When Si_{As} (site 4 of 4) in Ga6InAs7 in Imm2 (1 in 14) is calculated with HSE06 (remark: doubtful: it includes the strain energy of another functional's geometry), the substitution energy E_sub is 1.9 eV.

When BiLaO3 in P21/c is calculated with MACE-MPA-0 (machine-learned potential), the K0 is 43 GPa.

We ran r2SCAN+SOC on Nb2CN(11-20) surface in P3m1 (4.6 Å film) and found that its DOS near EF (about ±0.2 eV) is 0.473 states/eV per atom.

We ran r²SCAN on neutral Vac_{N} in IrZr3N in Cmcm (30-atom cell, from the pure elements) and found that its formation energy is 4.3 eV.

When Sc2AsS(11-20) surface in R-3m (3.7 Å film) is calculated with PBEsol, the surface energy γ is 1.2 J m-2.

We ran PBEsol+SOC on Al2NiTi(110) surface in P4/mmm (4.0 Å film) and found that its DOS near EF (about ±0.2 eV) is 0.545 states/eV per atom, its maximum local spin moment is 0.614 μ_B and its max. abs. orbital moment on a single atom is 0.008 μ_B.

When ZnFe5 in Cmmm is calculated with MACE-MPA-0 (machine-learned potential), the K0 is 172 GPa.

When Ca2SF2 in I4/mmm is calculated with r²SCAN, the modulus of rigidity (Hill average) is 24.82 GPa, the VRH Young's modulus is 66.63 GPa and the VRH Poisson's ratio is 0.343.

When the (110) surface of Ru2Rh2NiAl5 in P4mm (8.4 Å film) is calculated with HSE06, the electron work function is 4.8 eV.

We ran r²SCAN on RhIrFe6Ti8 in I4/mmm (remark: doubtful) and found that its magnetic moment is 0.1 μ_B/atom.

We ran HISS on a (001)-oriented surface of calcium carbonate (CaCO3) in P-1 (6.2 Å film) and found that its computed min. direct gap is 7.070 eV.

When a sheet of IrSF in P3m1 (4 layers) is calculated with rev-vdW-DF2 (remark: doubtful), the electron work function is 4.1 eV.